Computed values

[r²SCAN] β-Si3N4, vacancy–O defect pair (V_N–O_N), on the N site with 3 Si neighbours at a mean 1.73 Å and the N site with 3 Si neighbours at a mean 1.74 Å, net spin 0 μB at charge 0 and 1 μB at charge -1, in a metastable form at charge 0 (remark: this method missed its lab check): E(0/-1) - E_VBM = 2.60 eV, E_CBM - E(0/-1) = 2.39 eV
[harmonic transition-state theory on RPBE//rev-vdW-DF2] CH3CH(CH3)OH* dissociation to CH3C(CH3)OH* and H* on the Rh(111) surface with 1.9 preadsorbed EtCp ligands per nm², 1.57 nm² cell (remark: may be too fast, as any rise to the separated fragments isn't counted): lg(k_fwd/s⁻¹) at 200 °C = 4.7, lg(k_fwd/s⁻¹) at 300 °C = 6.1, lg(k_fwd/s⁻¹) at 400 °C = 7.2
[r²SCAN] MgO (Fm-3m, #225), Ga–B defect pair (Ga_Mg–B_Mg), charge +2, Cs symmetry, local vibrational mode: the 4th highest of 4 (remark: its lab check passed, but had no case like this): change in harmonic wavenumber when the defect's boron-11 atom is replaced by boron-10 = 21.2 cm⁻¹
[ωB97X-D3(BJ)] the transition state of the gas-phase oxidative addition IrCp + CH4 → IrH(CH3)Cp, singlet path, step 2 of 2: imag. freq. (abs. value) = 227 cm⁻¹, additional inter-reactant Ir–H bond distance = 1.97 angstrom, Mayer bond order (MBO) of the additional Ir–H bond linking the reactants = 0.20, Hirshfeld charge of the first reactant fragment = -0.13 e
[r²SCAN] amorphous In-Zn oxide (In:Zn = 1:2), O atom (bonded to 2 In and 2 Zn; 2.86 Å from the defect) at an O vacancy holding two H (charge 0; as two H on metals; the missing O was bonded to 1 In and 3 Zn; nearest metals Zn at 1.9 Å, Zn at 2.0 Å, In at 2.1 Å, Zn at 2.7 Å and Zn at 2.9 Å) (remark: not checked against measurements; a learned potential made the glass; with the core hole its sign may differ): O 1s XPS binding energy shift (initial-state approximation) referenced to the mean of all O sites in the defect-free film = 0.24 eV, O 1s BE shift (initial state only, same atom, defective minus pristine) = 0.09 eV
[RPBE+D4] diffusion of the interstitial H along the coincidence interface of Al3Sc(111) with two sheets of graphene, matched at 3:16 surface cells, rotated by 30°, graphene strained by 1.8% and 1.8% (remark: the same calculation in r2SCAN missed its lab check; an idealized interface): E_seg relative to the same defect in bulk Al3Sc (negative = bound) = -1.09 eV
[r2SCAN on r2SCAN+rVV10 geometries] freestanding Hf0.5Zr0.5O2 membrane with (001) faces and 6 cation layers, derived from the monoclinic P21/c polymorph, Hf and Zr in alternate planes, 2×1 cell, bare, doped with 1 Ti for Hf per 53 Å² cell, dopants in the outermost cation layer at the face with the lower vacuum level before doping (remark: not checked against measurements; includes a lasting rearrangement of the host): dopant solution energy (rutile TiO2 consumed, monoclinic HfO2 formed) = -0.570 eV per Ti, change with doping in E_vac(high) − E_vac(low), with high and low denoting the faces as ranked before doping = -0.36 eV
[HSE] α-quartz SiO2, Mg–Mg defect pair (Mg_Si–Mg_Si), charge -1, spin 1/2, about C1 symmetry, nucleus: O with 1 O at 1.32 Å and 1 Mg at 2.25 Å, part of the defect and with the most spin: isotropic ¹⁷O hyperfine constant A_iso = -51.5 MHz, ¹⁷O dipolar hyperfine coupling T (A∥ = a_iso + 2T) = -119 MHz, ¹⁷O quadrupole coupling constant = 18.9 MHz, η_EFG = 0.64, ∫(ρ↑ − ρ↓) dV over the atom's Voronoi cell = 0.685 electrons, s-orbital spin population in the atom's PAW sphere = 0.011 electrons
[rev-vdW-DF2//r2SCAN+rVV10] SiH2Cl2/Si(111)-(2×2) adatom/rest-atom reconstruction (bare), coverage 0.65 per nm², intact (remark: the same calculation in r2SCAN+rVV10 missed its lab check; at best metastable, as a reacted form is lower in r2SCAN+rVV10): adsorption energy E_ads (negative = exothermic) = -0.41 eV
[r2SCAN+rVV10] amorphous Ta3N5, one He atom, at one cell's bottleneck, in a ring of 5 Ta and 5 N atoms, centred 1.65 Å from the nearest atom of the undisturbed glass, closest contact He to Ta 2.02 Å, at the transition state (remark: a learned potential made the glass; bonds of the glass change): net Bader charge of the helium atom = -0.06 e, maximum host-atom displacement = 0.39 angstrom, strain energy stored in the glass = 0.36 eV
[r2SCAN+rVV10] C2H6 adsorption complex on clean Cu(100), coverage 0.99 per nm², intact: Bader net charge on the adsorbed molecule or its fragments = -0.03 e, adsorption-induced work function change = -0.30 eV
[r²SCAN] ordered Mg0.25Zn0.75Se (P-43m, #215), Mo in an interstitial position (Mo_i), an ordered alloy (remark: this charge state isn't settled): distance between Mo and its nearest neighbor Zn in the 0 charge state = 2.59 angstrom
[TASK] near-interface Ga vacancy, SiO2 on the polar faces of Al0.25Ga0.75N, 5.8 Å into the Al0.25Ga0.75N from interface 1, the metal face, (0001), of Al0.25Ga0.75N against SiO2, at a site bonded to 4 N (remark: one site in one model; the defect moves or rebonds away from this site; includes a wider rearrangement of the stack; not converged with the cell's size; an unsure charge correction; the same calculation in HSE06 missed its lab check): energy of the +3/0 transition level relative to the valence-band edge of Al0.25Ga0.75N = 0.25 eV
[HSE] o-HfO2 (Pca21, #29), vacancy–F defect pair (V_O–F_O), charge 0, spin 1/2, on the O site with 3 Hf at a mean 2.10 Å and the O site with 4 Hf at a mean 2.18 Å, about C1 symmetry, nucleus: Hf with 7 O at 2.04 to 2.27 Å, 3.49 Å from the atom with the most spin (remark: hardly checked against measurements for such a metal; the electron may be partly the host's own; the orbital term is left out, and may be large; the isotropic part lacks core polarization): hafnium-177 hyperfine interaction tensor eigenvalue closest to zero = 8.64 MHz, principal component of A(¹⁷⁷Hf) with the second-largest magnitude = 9.36 MHz, largest-magnitude principal value of the ¹⁷⁷Hf hyperfine tensor = 10.2 MHz
[r2SCAN+rVV10] wurtzite-type ZnO(0001) with a hydroxyl coverage of 5.6 bridging OH per nm², reaction O-H* + SiCl4 → O-SiCl3* + HCl (first ligand exchange), 1.08 nm² cell (remark: this method missed its lab check on barriers; other bonds change too; the polar slab has an unscreened field; the products lie above the transition state; the saddle covers only part of the step): overall Ea (max. rise from any state to a later state, incl. desorption) = 1.40 eV
[optB88-vdW//rev-vdW-DF2] the reaction SiH3Cl* → SiH3* + Cl* on Si-terminated MnP-type RhSi(011) (axes b < a < c) precovered with 4.4 PF3 per nm², 1.58 nm² cell (remark: the same calculation in rev-vdW-DF2 missed its lab check on clean surfaces' barriers; it binds differently on the clean surface; the clean surface's value is doubtful): ETS(covered) − ETS(clean), both relative to the gas phase = 1.53 eV
[ωB97M-V/SMD//B3LYP-D4 with 12 explicit outer waters] dication [V(NO3)(H2O)5]²⁺ in water, capped trigonal prismatic, triplet, ligand bound by 2 O; ligand, in any protonation state: nitrate: total IAO charge on the outer water molecules = 0.71 e
[TASK] a Si vacancy near the interface of Si3N4 on Si(001), 2.5 Å into the Si from interface 1, at a site bonded to 4 Si (remark: one site in one model; includes a wider rearrangement of the stack; the carrier is trapped on other atoms nearby; its rebonding leaves an atom further out short of a bond; not converged with the cell's size; the same calculation in HSE06 missed its lab check): U_eff = E(q+1) + E(q−1) − 2E(q) at q = 0 = 0.31 eV, U_eff = E(q+1) + E(q−1) − 2E(q) at q = -1 = 0.38 eV
[ωB97X-D3(BJ)] transition state of the gas-phase protolysis SiH3N(CH3)2 + HN(CH3)2 → SiH2(N(CH3)2)2 + H2, singlet path: imag. freq. (abs. value) = 1413 cm⁻¹, additional inter-reactant Si–H bond distance = 1.95 angstrom, Mayer bond order (MBO) of the additional Si–H bond linking the reactants = 0.16, Hirshfeld charge of the first reactant fragment = -0.15 e
[rev-vdW-DF2//r2SCAN+rVV10] 2×1-reconstructed Ge(001), otherwise H-terminated, reaction B(C2H5)2* → BH(C2H5)* + C2H4(g) (β-hydride elimination; the group's β H atom goes to the B atom that bore the alkyl) at the two atoms of one dimer (Ge-B(C2H5)2 and Ge-H), 2.56 nm² cell (remark: not checked against measurements): energy of reaction to the separated products = 1.58 eV
[LAK on r2SCAN geometries] amorphous form of Ga2O3, O atom (bonded to 3 Ga; 3.49 Å from the defect) at an O vacancy holding two H (charge 0; as two H on metals; the missing O was bonded to 3 Ga; nearest metals Ga at 1.8 Å, Ga at 1.9 Å, Ga at 2.0 Å, Ga at 2.8 Å and Ga at 3.2 Å) (remark: such values missed their lab check; a learned potential made the glass): oxygen-17 quadrupolar coupling C_Q = 6.95 MHz
[DD-r2SCAN] wurtzite GaN (P63mc), Sc on Ga's site next to interstitial F, in its lowest form at each charge (remark: not checked against measurements): lowest eigenvalue of the elastic dipole tensor in charge state -1, with the Fermi level at the VBM (positive for lattice expansion) = 17.1 eV, intermediate principal value of the force dipole tensor (elastic dipole, positive for dilation of the crystal) in the -1 charge state, EF at the valence band top = 17.6 eV, maximum eigenvalue of the elastic dipole tensor Pij for q = -1 and EF = E_VBM (positive = expansive) = 18.0 eV
[DD-RSH-CAM] ordered Ga0.75Al0.25P (P-43m, #215), As substituting for Al (As_Al), an ordered alloy: E(+2/+1) - E_VBM = 1.05 eV, E_CBM - E(+2/+1) = 1.32 eV, E(+1/0) - E_VBM = 1.45 eV, E_CBM - E(+1/0) = 0.92 eV
[LAK on r2SCAN+rVV10 geometries] 2H-MoSe2 (P63/mmc) with Cl on 1% of the Se sites (3.2×10²⁰ cm⁻³), bulk layered crystal, periodic array of neutral dopants, at the undoped r2SCAN+rVV10 lattice, site symmetry 3m, no spin-orbit coupling (remark: the same calculation in HSE06 missed its lab check; another form is close in energy, and other methods may prefer it; its carriers are neither clearly free nor bound): calculated doping-induced change in the separation of the host-like conduction and valence band edges = -0.016 eV